Computed values

We ran transition-state theory on RPBE//r²SCAN+rVV10 on the reaction AsH3(g) + Cl* → AsH2* + HCl(g) (exchange with a surface group; the molecule's H atom bonds to the surface group's Cl atom, and the rest of the molecule stays on the surface) at a surface In atom on otherwise clean InP(110) (a neighbouring P bears H, 1.47 nm² cell) (remark: not checked against measurements; the barrier may be largely the molecule's release from another site; the products lie above the transition state; the saddle may be that of another motion) and found that its base-10 logarithm of the per-site rate (s⁻¹, per free site) of barrier crossing from the gas at 1 Torr and 400 °C is -3.4, its base-10 logarithm of the per-site rate (s⁻¹, per free site) of barrier crossing from the gas at 1 Torr and 550 °C is -2.1 and its base-10 logarithm of the per-site rate (s⁻¹, per free site) of barrier crossing from the gas at 1 Torr and 700 °C is -1.3.
We ran PBEsol on the band of the antisymmetric Hf-O stretch of O bonded to three Hf and Mo (mixed with the Hf-O stretch of O bonded to Hf and Mo; Mo-O stretch of O bonded to three Hf and Mo; one mode per cell) at the reacting site before the step O-MoO2Cl* + H2O → O-MoO2(OH)* + HCl (earlier: MoO2Cl2 binds at O-H and loses Cl as HCl) on hydroxylated m-HfO$_{2}$($\bar{1}$11) surface (OH coverage: 2.3 nm⁻² terminal, 2.3 nm⁻² bridging) (cell covering 1.3 square nanometres) (remark: not checked against measurements; less sure, as it couples to atoms that were held) and found that its IR intensity per cell with the field normal to the surface is 0.0 km/mol.
We ran r2SCAN on one impact of a neutral 25 eV Ar atom on Si(100)-(2×1), with one H on each dimer atom, after adding 5.1 HF per nm² (incident along the surface normal, on a trajectory passing 1.55 Å from the F atom 0.4 Å above the top and 1.44 Å from the Si atom 0.5 Å below the top, substrate at 0 K) (remark: not checked against measurements; a longer run might end differently; one trajectory, not a mean) and found that its reaction energy for initial slab + free projectile → relaxed slab + outgoing species at rest is 0.62 eV.
When an O atom (bonded to 1 In, 1 Ga and 1 Zn; 2.78 Å from the defect) at an O vacancy with one H 3.4 Å away (charge -1; as H on metal; the missing O was bonded to 1 Ga and 3 Zn; the metals nearest to the vacant site are Zn at 1.5 Å, Ga at 1.6 Å, Zn at 2.8 Å, Zn at 3.3 Å and Zn at 3.4 Å) in amorphous In-Ga-Zn oxide (In:Ga:Zn = 1:1:2) is calculated with r2SCAN (remark: such values missed their lab check; a learned potential made the glass; metals trap two of the electrons, and in HSE06 such forms are almost never as stable as charge +1), the ¹⁷O quadrupole coupling C_Q (eQV_zz/h) is 4.41 MHz and the quadrupole asymmetry parameter η is 0.43.
When Zn migration by the vacancy mechanism in HfC [Fm-3m] (on C's site, paired with a vacancy of C) is calculated with r2SCAN (remark: not checked against measurements; activation energies built on it missed their lab check), the barrier to long-range 3D migration is 3.80 eV and the highest transition-state energy among the impurity hops, referenced to the ground-state impurity–vacancy complex is 1.90 eV.
When Sc at the Σ13 (510)[001] symmetric tilt grain boundary in bcc Mo (one solute atom per 0.76 nm²) is calculated with RPBE (remark: the same calculation in r2SCAN missed its lab check), the min E$_{seg}$ vs. substitutional solute in bulk Mo (E$_{seg}$ < 0: segregation favored) is -1.02 eV.
We ran r²SCAN+rVV10 on the reaction Si-H + HCl → Si-Cl + H2 of one molecule with one Si-H bond in hydrogenated amorphous silicon carbonitride (SiCN:H) with 21% H (modelled as Si46N32C26H28) (lowest found in a search over such bonds) (remark: this method missed its lab check on reaction energies; the glass is a bond-switching model; this glass's gap and easiest reactions may be those of defects) and found that its reaction energy (relative to the gas-phase molecule and pristine glass, by-product in the gas phase, negative if exothermic) is -1.20 eV.
When an F atom (bonded to Al of the surface; one of 2 alike) of reacted XeF2 (split into Xe (on Al) and 2 × F (on Al)) on bare AlN(10-10) (coverage 1.08 per nm²) is calculated with PBEsol ΔSCF on r²SCAN+rVV10 geometries (remark: not checked against measurements; other products may be lower), the F 1s binding energy shift relative to F bonded to Xe in gas-phase XeF$_{2}$ is -2.47 eV.
When (Na, Ta) co-substituted perovskite BaTiO$_{3}$ (4 Na on Ba sites and 4 Ta on Ti sites per 8 formula units) (single SQS cell, no applied stress, space group Cc, pseudocubic a ≤ b ≤ c, one domain, 0 K, clamped lattice) is calculated with r²SCAN+rVV10 with PBEsol's Born charges and ε∞ (remark: this method missed its lab check; a very soft mode makes the permittivity uncertain along one axis; the cell is polar, so this may be a frozen ferroelectric's response; its force constants are noisier than usual), the lowest principal static k-value is 102, the middle eigenvalue of the static dielectric tensor is 164 and the static dielectric constant ε$_{s}$ (largest principal component) is 232.
We ran TASK on N vacancy close to the GaN(1$\bar{1}$00)/Si$_{3}$N$_{4}$ interface (d = 1.3 Å from interface 2 into a-Si$_{3}$N$_{4}$, local coordination 3 × Si) (remark: one site in one model; shallow levels aren't counted; the defect moves or rebonds away from this site) and found that its stable charge state q at E$_{F}$ = E$_{V}$ (GaN) is 3 e and its favored charge state under n-type-limit conditions, E$_{F}$ = E$_{C}$ of GaN is 1 e.
We ran ωB97M-V/SMD//B3LYP-D4 on the third intermediate in the aqueous cleavage of the Zr-O bond of Zr(OSiH3)2(OH)-OSiH3 (a cluster model of a silicate of Zr) by HF2⁻ (3 further explicit waters, etchant at 1 mol/L, a path on which the metal first binds the new group; at this point: with the bond whole and a new group other than water on the metal) and found that its Wiberg bond index (WBI) for the Zr-O bond to the departing group is 0.28, its partial charge on the central Zr from IAO population analysis is 1.74 e and its IAO-derived partial atomic charge on the O being displaced is -0.87 e.
When a cobalt-for-germanium substitution in tetragonal germanium dioxide (charge 0, spin 1/2, about D2h symmetry, nucleus: O with 3 Ge at 1.88 to 1.91 Å, 3.92 Å from the atom with the most spin, mean of 8 alike) is calculated with HSE06, the principal component of A(¹⁷O) with the smallest absolute value is 0.00 MHz, the principal component of A(¹⁷O) with the second-largest magnitude is -0.01 MHz, the ¹⁷O HFC principal value A$_{ii}$ (greatest in magnitude) is -1.24 MHz and the core-polarization contribution to the ¹⁷O isotropic hyperfine coupling constant is 0.18 MHz.
When the ligand transfer Cl* + BBr3 → Br* + BClBr2, which hands Br to a top Cu atom (originally bonded to 3 Cl) on CuCl (110) surface (simulation cell with a 1.60 nm² cross-section parallel to the surface) is calculated with RPBE//r²SCAN+rVV10 (remark: not checked against measurements; includes a rearrangement after desorption; the ligand ends on another atom; the whole slab distorted, so it may not be the real surface), the desorption energy (E$_{des}$) of the gas-phase product is -0.91 eV.
When a germanium-for-zirconium substitution next to an yttrium-for-zirconium substitution in monoclinic zirconia [P2$_{1}$/c] (charge 0, spin 1/2, about C1 symmetry, nucleus: Y with 7 O at 2.16 to 2.59 Å, part of the defect, 4.55 Å from the atom with the most spin) is calculated with HSE06 (remark: a lower, rearranged state exists; the isotropic part lacks core polarization), the isotropic hyperfine constant a of yttrium-89 is -5.52 MHz and the Y-89 axial HFCC b (A∥ = a$_{iso}$ + 2b) is -1.37 MHz.
When Pd_4 on clean β-Si$_{3}$N$_{4}$(0001) (lowest total energy among the structures sampled, no cluster-surface reaction) is calculated with PBEsol (remark: the same calculation in r2SCAN+rVV10 missed its lab check; a much lower form may have been missed; the surface is metastable, as it has a lower form), the average adatom–adatom binding energy per atom of the cluster, isolated-adatom reference (positive = attractive) is -0.18 eV, the binding energy of one atom to the rest of the adsorbed cluster, relative to an isolated adatom (positive if bound) is -0.44 eV, the E$_{f}$/atom, referenced to the bulk metal is 0.10 eV, the E$_{b}$/n relative to isolated gas-phase atoms (positive = bound) is 4.34 eV and the energy to split into supported clusters of 2 and 2 atoms is -0.49 eV.
We ran r²SCAN+rVV10//rev-vdW-DF2 on the surface reaction POF$_{3}$_ads → PF$_{2}$O_ads + F_ads on single-crystal Rh(100) (remark: the same calculation in rev-vdW-DF2 missed its lab check) and found that its reaction barrier measured from the adsorbed reactant is 0.19 eV and its E$_{a}$,app (from the gas-phase reactant) is -0.87 eV.